platinum antimonide PtSb (space group P6₃/mmc), constrained to the NiSb lattice | GGA-PBE | mean distance to the nearest neighbour: 2.606 Å | mean distance from the Pt site to its 8 nearest neighbours: 2.618 Å
kesterite-type Cu₂ZnSnSe₄, (001)-plane biaxial strain: +2%, cell clamped out of plane | GGA-PBE | mean distance to the nearest neighbour: 2.502 Å | shortest distance from Zn to its first shell of neighbours: 2.531 Å | longest distance from Zn to its first shell of neighbours: 2.531 Å
lead tin oxide PbSnO₂, sheet, under an in-plane biaxial strain of +4% | GGA-PBE | mean distance to the nearest neighbour: 2.331 Å | height between the outermost atoms: 2.268 Å | shortest distance from Sn to its first shell of neighbours: 2.319 Å | longest distance from Sn to its first shell of neighbours: 2.319 Å
gallium arsenide GaAs (space group R3̄m), constrained to the GaP lattice | GGA-PBEsol | mean distance to the nearest neighbour: 2.353 Å | mean distance from the As site to its 4 nearest neighbours: 2.361 Å